α-TeO2 (P41212), interstitial K by HSE06 (remark: this charge state isn't settled) → distance from the K atom to its nearest neighbour, O (charge +1) 2.39 Å, distance from the K atom to its nearest neighbour, O (charge 0) 2.41 Å, distance from the K atom to its nearest neighbour, O (charge -1) 2.48 Å
ceria (CeO2), K at an interstitial site (K_i) by DD-RSH-CAM → distance from the K atom to its nearest neighbour, O (charge +1) 2.45 Å, distance from the K atom to its nearest neighbour, O (charge 0) 2.46 Å